## anatase TiO2 in #141, zinc on the titanium site (Zn_Ti), total magnetic moment 1 μB for q = -1 and 0 μB for q = -2
r2SCAN meta-GGA results
remark: one charge is never the lowest (negative U); this method missed its lab check
(2-/1-) double acceptor level above the valence band: 0.30 eV
(2-/1-) double acceptor level below the conduction band: 2.22 eV